Calculated properties

Ge5SiAsP5, S substituting for P (site 2 of 5) in a sheet, 6.67% S | PBE | thickness between the outermost atoms 5.050 angstrom | average of the 3 shortest interatomic distances from the doping site 2.345 angstrom | ΔA<sub>atom</sub>/A<sub>atom</sub> 0.521 %
PtSe2, neutral Pt-on-Se antisite in a sheet, 36-atom cell | PBEsol | thickness between the outermost atoms 2.669 angstrom | average outward breathing displacement of the defect's nearest neighbours 0.007 angstrom | max. displacement of host atoms 0.036 angstrom
CdCl2, Sb substituting for Cd in a sheet, 25% Sb | r2SCAN | thickness between the outermost atoms 3.095 angstrom | average of the 6 shortest interatomic distances from the doping site 2.891 angstrom | ΔA<sub>atom</sub>/A<sub>atom</sub> 7.251 %
germanium(II) sulfide (GeS), Sb at the S position (SbS) in a sheet, 12.5% Sb doping | r2SCAN | thickness between the outermost atoms 3.133 angstrom | average of the 3 shortest interatomic distances from the doping site 2.759 angstrom | ΔA<sub>atom</sub>/A<sub>atom</sub> -2.861 %
Sc<sub>4</sub>SeS<sub>5</sub>, neutral S vacancy (VS) (site 1 of 5) in a sheet, supercell size: 30 atoms | PBE | thickness between the outermost atoms 6.316 angstrom | average outward breathing displacement of the defect's nearest neighbours 0.115 angstrom | max. displacement of host atoms 0.215 angstrom
BiSb<sub>3</sub>Se<sub>4</sub>Te<sub>2</sub>, neutral Bi on the Se site (BiSe) (site 2 of 4) in a sheet, supercell size: 20 atoms | r2SCAN | thickness between the outermost atoms 7.705 angstrom | average outward breathing displacement of the defect's nearest neighbours -0.022 angstrom | max. displacement of host atoms 0.260 angstrom
SiP, neutral P vacancy (site 1 of 3) in a sheet, 36-atom cell | PBE | thickness between the outermost atoms 4.796 angstrom | average outward breathing displacement of the defect's nearest neighbours -0.138 angstrom | max. displacement of host atoms 0.366 angstrom
In2SeS, neutral S vacancy in a sheet, 36-atom cell | PBEsol | thickness between the outermost atoms 5.478 angstrom | average outward breathing displacement of the defect's nearest neighbours -0.249 angstrom | max. displacement of host atoms 0.283 angstrom
SnCuO<sub>2</sub>, Ga at the Cu position (GaCu) in a sheet, 25% Ga doping | PBE | thickness between the outermost atoms 1.535 angstrom | average of the 4 shortest interatomic distances from the doping site 1.931 angstrom | ΔA<sub>atom</sub>/A<sub>atom</sub> 2.638 %
BiSbSe<sub>2</sub>Te, neutral Bi on the Te site (BiTe) (next to 4 Bi and 2 Sb) in a sheet, supercell size: 20 atoms | LDA | thickness between the outermost atoms 7.210 angstrom | average outward breathing displacement of the defect's nearest neighbours -0.006 angstrom | max. displacement of host atoms 0.119 angstrom
Pt<sub>2</sub>Se<sub>3</sub>Te, neutral Te on the Pt site (TePt) (next to 3 Se and 3 Te) in a sheet, supercell size: 24 atoms | PBE | thickness between the outermost atoms 9.247 angstrom | average outward breathing displacement of the defect's nearest neighbours 0.261 angstrom | max. displacement of host atoms 0.382 angstrom
PtPdS<sub>4</sub>, neutral S on the Pd site (SPd) in a sheet, supercell size: 36 atoms | PBEsol | thickness between the outermost atoms 2.578 angstrom | average outward breathing displacement of the defect's nearest neighbours 0.041 angstrom | max. displacement of host atoms 0.063 angstrom